Computed values

| Formula | Symmetry | Case | Method | Remark | Principal ¹⁷O hyperfine value (smallest in size) [MHz] | Principal ¹⁷O hyperfine value (middle in size) [MHz] | Principal ¹⁷O hyperfine value (largest in size) [MHz] | Core-polarization part of the isotropic ¹⁷O hyperfine coupling [MHz] |
|---|---|---|---|---|---|---|---|---|
| α-aluminum oxide | R3̄c, no. 167 | zinc–hafnium complex (Zn_Al–Hf_Al), charge +1, spin 1/2, about C1 symmetry, nucleus: O with 2 Al at 1.86 to 1.88 Å, 1 Hf at 2.09 Å and 1 Zn at 2.12 Å, 3.99 Å from the atom with the most spin | HSE06 | HSE06, which gave the structure, may spread the hole too far | -0.81 | -0.83 | -55.2 | 15.1 |
| rutile GeO2 | P42/mnm | As on Ge's site next to N on O's site, charge +1, spin 1/2, about Cs symmetry, nucleus: O with 3 Ge at 1.87 to 1.92 Å, 2.68 Å from the atom with the most spin, mean of 2 alike | HSE06 | - | 0.76 | 1.10 | -6.60 | 1.63 |